Computed values

yttrium aluminum garnet (Y3Al5O12), Y-site As; HSE (remark: a further charge may be stable); lowest stable charge: -2 e
Dy2O3 (Ia-3, #206), Ag interstitial; r2SCAN with HSE06 band edges (remark: a lower state may be missing; the guest may have taken a host atom's site; the carriers may be the host's own; a further charge may be stable); lowest stable charge: -1 e